DFT results

Task: estimate the r2SCAN result for neutral interstitial Cr in Cr2Rb3Cl9 (P6_3/mmc, no. 194) (pure-element reservoirs, 28-atom supercell) (remark: doubtful: it includes the strain energy of another functional's geometry).
Answer: formation energy -0.19 eV

Task: estimate the PBEsol result for N replacing O in CuYOS (Pmm2, no. 25) (at a (001) biaxial strain of +1.6% (ordered structure's axes), site fraction 1/8).
Answer: lattice constant a 3.880 Å, lattice constant b 4.301 Å, lattice constant c 4.040 Å, mean distance from the doped site to its 4 nearest neighbours 2.077 Å and change in volume per atom 0.321 %

Task: estimate the PBE+U result for a (110)-oriented surface of TiHfO4 (C2/m, no. 12) (film thickness 10.9 Å).
Answer: computed smallest direct gap 3.609 eV

Q: What does LDA give for AgInNa2H4O4 (I-42m, no. 121) (remark: doubtful: it relaxed to a cell whose proportions differ from the given one's by over 8%)?
A: The energy of mixing from NaInH2O2 and NaAgH2O2 in the C2 structure is 22.88 meV/atom.